Calculations on an iron-on-carbon substitution in 4H-SiC (iron shifted off the quasicubic carbon position in the 4H phase, relaxed geometry, net charge +2, 2 unpaired electrons) with HSE06 (remark: from a small supercell, whose images affect the defect strongly) yield an interatomic distance from Fe to each of its 2nd to 3rd nearest C among the neighbours of Fe and of its original site of 2.34 Å, a k_stretch(Fe–C) for the 2nd–3rd nearest C neighbouring Fe or its starting site of 1.6 eV/Å², a d(Fe–Si) for the 4th closest Si atom among the neighbours of Fe and of its initial site of 2.75 Å and a stretching constant k(Fe–Si) for the 4th nearest Si among atoms neighboring Fe or its starting site of -0.2 eV/Å².
Calculations on an interstitial iron atom in cubic diamond (C) (q = +1, 1 unpaired spin) with HSE06 (remark: from a small supercell, whose images affect the defect strongly) yield an iron–carbon separation for the 5th to 7th closest neighbouring carbon atoms of 1.85 Å, a bond-stretching force constant k between Fe and its 5th through 7th closest C atoms of 17.3 eV/Å², a separation between iron and its 8th closest neighboring carbon atom of 1.93 Å, a spring constant along the line from iron to the 8th closest carbon atom of 15.5 eV/Å², an iron–carbon separation for the 9th to 10th closest neighbouring carbon atoms of 1.99 Å and a bond-stretching force constant k between Fe and its 9th through 10th closest C atoms of 10.6 eV/Å².